| Crystal | Space group | Case | Theory | Remark | Surface energy [J/m2] |
|---|---|---|---|---|---|
| B2 FeCo | - | (110) surface | DFT-r2SCAN | - | 2.67 |
| Pd9As8 | Fm-3m | (311) surface | r2SCAN+rVV10 | - | 0.86 |
| In8Ge7O24(CO4) | Cm | (10-2) surface | DFT-r2SCAN | may be polar | 0.99 |
| NaY2OF5 | I-4m2 | (101) surface | DFT-r2SCAN | - | 0.78 |